DFT results

When [CuF₃]²⁻ in aqueous solution (distorted T-shaped, singlet) is calculated with ωB97M-V/SMD//B3LYP-D4 with no outer waters, the lowest Wiberg index of any copper–fluorine bond is 0.07 and the max Wiberg BO for Cu–F bonds is 0.20.